{"compound": "trigonal Hg2Zn2SeTe3", "space_group": "P3m1", "method": "GGA-PBEsol", "formation energy [eV per atom]": -0.3}
{"compound": "trigonal Zr2TiCN2", "space_group": "P3m1", "system": "shear strain of +1.2% between the [0001] and [1-100] directions", "method": "HSE06 hybrid DFT", "calculated bandgap energy [eV]": 0.0}
{"compound": "orthorhombic Na2PbI4", "space_group": "Imma", "system": "Imma-type order, 62% pairs of dissimilar atoms", "method": "SCAN+rVV10", "effective mass of electrons [m₀]": 0.20}
{"compound": "LaMn2SiN", "space_group": "Cmcm", "method": "MGGAC", "maximum local spin moment [μB]": 3.652}